DFT results

LiHf7Si7Te7 (C2/c, No. 15)
functional: DFT-r2SCAN
net magnetization: 0.00 μB/atom

Cu4Ti3O8 (R-3m, No. 166)
functional: DFT-HSE06
net magnetization: 0.00 μB/atom

CdZnBe2S4 (Pc, No. 7)
functional: r2SCAN+rVV10
net magnetization: 0.00 μB/atom

AlSbSe4 (I222)
functional: r2SCAN+rVV10
net magnetization: 0.00 μB/atom

CeCoO4 (I4_1/a, No. 88)
functional: r2SCAN+U
net magnetization: 0.00 μB/atom

Mn15FeV4N20 (P-4, No. 81)
functional: DFT-r2SCAN
net magnetization: 0.33 μB/atom

NaSnP (P6_3mc, No. 186)
functional: r2SCAN+rVV10
net magnetization: 0.00 μB/atom

Ge11Si13As2S52 (P1, No. 1)
functional: r2SCANh
net magnetization: 0.00 μB/atom

Ag2BiCu4O8 (Cmmm)
functional: DFT-r2SCAN
net magnetization: 0.00 μB/atom

Eu4Hf13N21 (P3)
functional: DFT-r2SCAN
remark: the magnetic order is undecided
net magnetization: 0.66 μB/atom

Ca3GeSe3S (Pmn2_1, No. 31)
functional: r2SCAN+rVV10
net magnetization: 0.00 μB/atom

Cu7Se4 (P-43m, No. 215)
functional: DFT-r2SCAN
net magnetization: 0.00 μB/atom

Sr5Ca3Nb8Si4O28 (P1, No. 1)
functional: DFT-r2SCAN
net magnetization: 0.00 μB/atom

Ca15PoS14 (Immm)
functional: DFT-r2SCAN
net magnetization: 0.00 μB/atom

Ba35GdGe16O4 (Pm, No. 6)
functional: r2SCANh
remark: the magnetic order is undecided
net magnetization: 0.14 μB/atom

CoNiGa2 (Fm-3m)
functional: DFT-r2SCAN
net magnetization: 0.35 μB/atom